First-principles data

With r2SCAN+rVV10, we obtain for SnSrTe2 (R-3m) a √⟨u²⟩ per Cartesian component for Sr at 0 K of 0.046 angstrom, a √⟨u²⟩ per Cartesian component for Sn at 0 K of 0.049 angstrom and a √⟨u²⟩ per Cartesian component for Te at 0 K of 0.042 angstrom.